DFT results

Task: estimate the PBE result for HfTa2C3 in No. 164 ([1-100] axis strained uniaxially by -1.5%).
Answer: N(E) within ~0.2 eV of E_F 0.276 states/eV per atom, elastic strain energy 4.032 meV/atom and uniaxial stress (+ tensile, − compressive) -7.620 GPa

Q: What does PBEsol give for ScZnAlO4 in No. 160 (-2.4% (0001) biaxial strain)?
A: The elastic strain energy is 12.94 meV/atom and the average in-plane stress (tensile positive) is -8.388 GPa.

Q: What does r²SCAN give for Cd2SbTaAs4 in No. 25?
A: The softest optical mode frequency at q = 0 (negative if unstable) is 30.43 cm-1.

Task: estimate the PBE result for ordered Ba0.5Sr0.5TiO3 in No. 225.
Answer: computed bandgap 1.93 eV
Experiment gives Ba0.5Sr0.5TiO3 (alloy, Pm-3m) an optical gap of 3.05 eV (film, spin-coated at 5500 rpm on Si(100), annealed 850 C, reflectance Tauc plot).

Q: What does PBE give for ordered Mg0.75Zn0.25O in No. 44 ([100] axis strained uniaxially by -2%)?
A: The directionally averaged hole effective mass (harmonic mean) is 2.040 m₀, the elastic strain energy is 1.521 meV/atom and the uniaxial stress (+ tensile, − compressive) is -2.060 GPa.

Q: What does PBE give for ordered Ba0.5Sr0.5ZrO3 in No. 123 (-0.75% (001) biaxial strain)?
A: The lattice constant a is 4.174 Å, the c-axis lattice parameter is 8.443 Å, the volumetric mass density is 5.684 g/cm³, the average nearest-neighbour interatomic distance is 2.261 Å, the shortest Sr–neighbor distance in the first coordination shell is 2.926 Å and the maximum first-shell bond length around strontium is 2.951 Å.

Q: What does SevenNet-0 (machine-learned potential) give for ordered Cd0.5Zn0.5SnO3 in No. 146?
A: The cell volume per atom is 12.7 Å^3/atom.

Q: What does PBEsol give for Ru2Ga in P63/mmc?
A: The cell volume per atom is 13.8 Å^3/atom.

Task: estimate the GLLB-SC result for Al7Ga2P3As6 in Cm (-4.5% uniaxial strain along [100]).
Answer: directionally averaged hole effective mass (harmonic mean) 0.284 m₀

Task: estimate the PBE result for ordered Sn0.2Ge0.8Se0.2Te0.8 in No. 8 (-2% (010) biaxial strain) (remark: doubtful: the k-points may have missed a band edge, or a crossing of bands).
Answer: computed bandgap 0.34 eV

Q: What does r2SCAN+rVV10 give for Sc2O3 in No. 160?
A: The computed minimum vertical band gap is 4.071 eV.
As measured, Sc2O3 (Ia-3) has a band gap of 5.7 eV.

Q: What does MACE-MPA-0 (machine-learned potential) give for LiAgC12 in No. 191 (remark: doubtful: it relaxed to a cell whose proportions differ from the given one's by over 8%; without LO-TO splitting)?
A: The highest optical phonon frequency at Γ is 1341 cm-1.

Task: estimate the GW (G0W0 from PBE) result for ordered In0.5Ga0.25Al0.25P in No. 115 (-1% (001) biaxial strain).
Answer: computed minimum vertical band gap 2.016 eV

Task: estimate the WC result for zinc-blende BSb.
Answer: average electron effective mass 0.31 m₀

Task: estimate the PBEsol result for Hf3Mo3C2N4 in No. 164.
Answer: N(E) within ~0.4 eV of E_F 0.450 states/eV per atom

Task: estimate the PET-OMat-S (machine-learned potential) result for ordered Cs0.5Rb0.5Au in No. 123.
Answer: ΔE_f -0.32 eV/atom